Q: What does HSE06-D3(BJ)//r2SCAN+rVV10 give for tris(cyclopentadienyl)lanthanum adsorbed on a full inhibitor layer of (dimethylamino)trimethylsilane (bound by SiMe3(NMe2) + H* → SiC3H9* + C2H7N; 2.5 per nm²), less one molecule per cell, on amorphous HfO2 with 6.7 OH/nm² (1.19 nm² of surface per supercell) (remark: not checked against measurements; one patch of a glass that a learned potential made)?
A: The adsorption energy of the intact molecule, negative when bound is -1.51 eV.

Task: estimate the transition-state theory on optB88-vdW//r2SCAN+rVV10 result for the reaction SiH3(NSi2H6) → SiH3* + NSi2H6* at a full inhibitor layer of aniline (bound by aniline → C6H6N* + ½ H2; 4.5 per nm²), less one molecule per cell, on clean (100) surface of TiN (in-plane cell area 1.78 nm², pressure of the gas 10 Pa) (remark: not checked against measurements; from a constrained structure, not a true saddle; the top may be a constrained point on the way into the layer; with estimated vibrations).
Answer: Arrhenius activation energy referenced to the adsorbed state at 250 °C 0.73 eV, log10 of the rate constant from the adsorbed state in s⁻¹ at 250 °C 9.0, lg(k_rev/s⁻¹), T = 250 °C 13.0 and log10 of forward reaction events per site per second at 250 °C, disregarding the reverse reaction 4.0